{"formula": "BeCd3Te4", "sg": "P3m1", "xc": "DD-RSH-CAM+SOC", "calculated band gap [eV]": 1.82}
{"formula": "infinite-layer SrCuO2", "case": "+1.5% uniaxial deformation along [100]", "xc": "HSEsol", "calculated band gap [eV]": 0.00, "experiment": "unstrained SrCuO2 (phase not stated): optical gap 1.8 eV"}
{"formula": "monoclinic BiSb3O8", "sg": "C2, No. 5", "case": "ε_biax = +3% in the (001) plane", "xc": "PET-OMAD-S (machine-learned potential)", "volume [Å³/atom]": 13.3}
{"formula": "InGaAlSb3", "sg": "Cm", "xc": "DFT-r2SCAN", "mean distance from Ga to its 4 nearest neighbours [Å]": 2.679, "mean distance from In to its 4 nearest neighbours [Å]": 2.808}